Calculated properties

## tetragonal Au2Bi2O4Se2Zr (space group I4/mmm)
LDA+U results
remark: doubtful: the gap is so narrow that the bands may be inverted
average electron effective mass: 0.25 m_0

## cubic AlCoMnTa (space group F-43m), +2.4% biaxial strain in the (110) plane
PET-OMat-S+D3(BJ) (machine-learned potential) results
V/N: 13 Å³ per atom

## triclinic AgHg2InS2Se2 (space group P1)
PET-OMat-S (machine-learned potential) results
shear modulus (VRH average): 15.28 GPa
modulus of elasticity (Hill average): 41.24 GPa
maximum phonon frequency at Γ (simulation cell): 275.4 1/cm
energy relative to the ordered Fmm2 structure: -0.343 meV per atom
νH: 0.350
longitudinal wave velocity of the polycrystalline aggregate: 3.243 km s⁻¹

## RbKInSb (space group P-6m2)
GGA-PBEsol results
N(E) within ~0.2 eV of EF: 0.525 states/eV per atom